First-principles data

| formula | symmetry | system | theory | remark | surface energy per unit area [J m-2] | experiment |
|---|---|---|---|---|---|---|
| Ga2Al3AsSb4 | R3m | (11-20) slab, 4.3 Å thick film | MACE-MPA-0 (machine-learned potential) | - | 0.43 | - |
| WTiO4 | Cmmm | (010) slab, 6.9 Å thick film | PET-MAD-S 1.6 (machine-learned potential) | - | 0.94 | - |
| monoclinic ZrO2 | P2_1/c | (001) slab, 5.2 Å thick film | LDA | doubtful: it includes the strain energy of another functional's geometry | 1.82 | ZrO2 (monoclinic, P21/c): mean surface energy = 2.9 J/m² (surface enthalpy, hydrated surface, averaged over facets, calorimetry on nanoparticles) |
| Mg2CdHg2S2Te3 | Cm | (010) slab, 4.4 Å thick film | r²SCAN | doubtful: it includes the strain energy of another functional's geometry | 0.24 | - |
| CsCl-type LiPb | - | (110) slab, 9.9 Å thick film | PBEsol | - | 0.53 | - |
| TiGe2O6 | C2/c | (001) slab, 7.9 Å thick film | PET-OMat-S (machine-learned potential) | - | 1.36 | - |
| GaPO4 | I-4 | (100) surface, 9.9 Å film | MACE-MPA-0 (machine-learned potential) | - | 0.85 | - |
| delafossite AgAlO2 | R-3m | (11-20) slab, 8.6 Å thick film | PBEsol | - | 1.35 | - |
| ordered Sn0.5Ge0.5Te | P4/mmm | (110) slab, 9.2 Å thick film | PET-MAD-S 1.6 (machine-learned potential) | - | 0.26 | - |
| W | Im-3m | (111) surface, 14.6 Å film | MACE-MPA-0 (machine-learned potential) | - | 4.00 | W (Im-3m): mean surface energy = 2.9 J/m² |
| BaZrFe4P4 | C2/m | (010) slab, 5.7 Å thick film | PBE | doubtful | 1.32 | - |
| CdSnP2 | P3m1 | (11-20) slab, 6.2 Å thick film | PET-OMat-S (machine-learned potential) | - | 0.45 | - |